We ran r2SCAN on the P_Ge-N_Ge complex in germanium (Ge) (at the measured lattice, charge 0, C3v symmetry, atom: the defect's P, with 3 Ge as neighbours) and found that its single-atom (Einstein) wavenumber (stiffest axis, with all other atoms held) is 307 cm-1, its single-atom (Einstein) wavenumber (middle axis, with all other atoms held) is 307 cm-1 and its single-atom (Einstein) wavenumber (softest axis, with all other atoms held) is 237 cm-1. We ran HSE06 at r2SCAN's lattice on the Vac_C-N_C complex in 4H-silicon carbide (4H polytype, charge -1, Cs symmetry, atom: the defect's N, with 3 Si as neighbours) and found that its single-atom (Einstein) wavenumber (stiffest axis, with all other atoms held) is 726 cm-1. We ran r2SCAN on N on Al's site in wurtzite AlN [P63mc] (charge +2, C3v symmetry, atom: the defect's N, with 4 N as neighbours) and found that its single-atom (Einstein) wavenumber (stiffest axis, with all other atoms held) is 641 cm-1, its single-atom (Einstein) wavenumber (middle axis, with all other atoms held) is 623 cm-1 and its single-atom (Einstein) wavenumber (softest axis, with all other atoms held) is 622 cm-1. When H_i in cubic diamond (carbon) (charge -1, D3d symmetry, atom: the defect's H, with 2 C as neighbours) is calculated with r2SCAN, the single-atom (Einstein) wavenumber (stiffest axis, with all other atoms held) is 2388 cm-1, the single-atom (Einstein) wavenumber (middle axis, with all other atoms held) is 1441 cm-1 and the single-atom (Einstein) wavenumber (softest axis, with all other atoms held) is 1435 cm-1.